We ran rev-vdW-DF2 on the reaction SiH3N(CH3)2* → SiH2N(CH3)2* + H* on Si-terminated NbSi2(10-12) precovered with 6.5 Br per nm² (1.53 nm² cell) (remark: the surface itself rearranges; the layer rearranges into a higher form than its reference, and a lower one may exist; getting through the layer probably has a higher barrier) and found that its Si–H distance in the transition state, breaking bond is 2.06 Å, its magnitude of the imaginary vibrational wavenumber at the saddle point, slab kept rigid is 180 cm-1, its total net Bader charge of the adsorbed species in the TS geometry is -0.61 e and its ΔZPE‡ (forward) is -0.01 eV.

We ran rev-vdW-DF2 on the reaction SiH2I2* → SiHI2* + H* on Si-terminated MnP-type RhSi(011) (axes b < a < c) precovered with 10.1 F per nm² (1.58 nm² cell) (remark: the layer has a lower arrangement that the search missed; the barrier may be too high, as the path starts above the reactants' lowest state; the surface itself rearranges; counts from the reactant's rearranged layer; the top may be too high, as its layer is in a higher form than the reactant's; may include a further rebuilding of the surface) and found that its Si–H distance in the transition state, breaking bond is 1.61 Å, its magnitude of the imaginary vibrational wavenumber at the saddle point, slab kept rigid is 32 cm-1, its total net Bader charge of the adsorbed species in the TS geometry is 0.42 e and its ΔZPE‡ (forward) is -0.07 eV.

We ran rev-vdW-DF2 on the reaction cyclo[CH(SiH3)CHCHCHCH]* → cyclo[CH(SiH2)CHCHCHCH]* + H* on Ni/Si-terminated NiSi(010) (axes b < a < c) and found that its Si–H distance in the transition state, breaking bond is 2.17 Å, its magnitude of the imaginary vibrational wavenumber at the saddle point, slab kept rigid is 449 cm-1, its total net Bader charge of the adsorbed species in the TS geometry is -1.22 e and its ΔZPE‡ (forward) is -0.05 eV.

We ran rev-vdW-DF2 on the elementary step Si2H6* + F* ⟶ SiH3SiH2* + HF* on F-precovered Ir(211) at 12.8 F per nm² (periodic surface cell of 1.09 square nanometres) (remark: the layer rearranges into a higher form than its reference, and a lower one may exist; an earlier saddle may be higher) and found that its Si–H distance in the transition state, breaking bond is 2.34 Å, its d(H–F) at the transition state for the incipient bond is 1.34 Å, its magnitude of the imaginary vibrational wavenumber at the saddle point, slab kept rigid is 870 cm-1 and its total net Bader charge of the adsorbed species in the TS geometry is 0.77 e.

We ran rev-vdW-DF2 on SiHCl3(ads) → SiCl3(ads) + H(ads) on Mo3Si(110) (Si termination, Br precoverage 7.4 nm⁻²) (periodic surface cell of 1.35 square nanometres) (remark: the layer rearranges into a higher form than its reference, and a lower one may exist; DFT didn't follow the whole path) and found that its Si–H distance in the transition state, breaking bond is 1.61 Å, its magnitude of the imaginary vibrational wavenumber at the saddle point, slab kept rigid is 87 cm-1, its total net Bader charge of the adsorbed species in the TS geometry is -0.13 e and its ΔZPE‡ (forward) is -0.04 eV.

We ran rev-vdW-DF2 on the reaction SiH3N(CH3)2* → SiH2N(CH3)2* + H* on Si-terminated C54-TiSi2(111) precovered with 3.7 N(CH3)2 per nm² (1.36 nm² cell) (remark: the layer rearranges into a higher form than its reference, and a lower one may exist) and found that its Si–H distance in the transition state, breaking bond is 2.05 Å, its magnitude of the imaginary vibrational wavenumber at the saddle point, slab kept rigid is 462 cm-1, its total net Bader charge of the adsorbed species in the TS geometry is -0.95 e and its ΔZPE‡ (forward) is -0.05 eV.

We ran rev-vdW-DF2 on dissociation of adsorbed SiH3CH3 into SiH2CH3* and H* on Si-terminated CoSi2(111) bearing 3.4 acetylacetonate per nm² (1.49 nm² cell, acac: acetylacetonate) (remark: the layer has a lower arrangement that the search missed) and found that its Si–H distance in the transition state, breaking bond is 1.73 Å, its magnitude of the imaginary vibrational wavenumber at the saddle point, slab kept rigid is 161 cm-1, its total net Bader charge of the adsorbed species in the TS geometry is -0.35 e and its ΔZPE‡ (forward) is -0.04 eV.

We ran rev-vdW-DF2 on the reaction SiH4* + F* → SiH3* + HF* on Si/Ti-terminated Ti5Si3(0001) (remark: the program warned about an electronic state; a lower path, on which other bonds change too, may exist; a much lower path may exist) and found that its Si–H distance in the transition state, breaking bond is 1.89 Å, its d(H–F) at the transition state for the incipient bond is 1.13 Å, its magnitude of the imaginary vibrational wavenumber at the saddle point, slab kept rigid is 782 cm-1, its total net Bader charge of the adsorbed species in the TS geometry is -1.14 e and its ΔZPE‡ (forward) is -0.08 eV.

When the reaction SiH3N(CH3)2* → SiH2N(CH3)2* + H* on Ni-terminated δ-Ni2Si(100) (axes b < a < c) precovered with 5.7 Cl per nm² (1.05 nm² cell) is calculated with rev-vdW-DF2 (remark: the layer rearranges into a higher form than its reference, and a lower one may exist), the Si–H distance in the transition state, breaking bond is 1.94 Å, the magnitude of the imaginary vibrational wavenumber at the saddle point, slab kept rigid is 47 cm-1, the total net Bader charge of the adsorbed species in the TS geometry is 0.26 e and the ΔZPE‡ (forward) is -0.02 eV.

When SiH4(ads) → SiH3(ads) + H(ads) on Mo(321) at an I precoverage of 6.3 nm⁻² (periodic surface cell of 1.11 square nanometres) is calculated with rev-vdW-DF2, the Si–H distance in the transition state, breaking bond is 1.86 Å, the magnitude of the imaginary vibrational wavenumber at the saddle point, slab kept rigid is 374 cm-1 and the total net Bader charge of the adsorbed species in the TS geometry is -0.66 e.

We ran rev-vdW-DF2 on the reaction SiH2Cl2* → SiHCl2* + H* on Ru/Si-terminated CsCl-type RuSi(110) precovered with 2.1 tmm per nm² (0.97 nm² cell, tmm: trimethylenemethane) (remark: the surface itself rearranges; the layer rearranges into a higher form than its reference, and a lower one may exist) and found that its Si–H distance in the transition state, breaking bond is 2.84 Å, its magnitude of the imaginary vibrational wavenumber at the saddle point, slab kept rigid is 148 cm-1, its total net Bader charge of the adsorbed species in the TS geometry is -0.42 e and its ΔZPE‡ (forward) is -0.06 eV.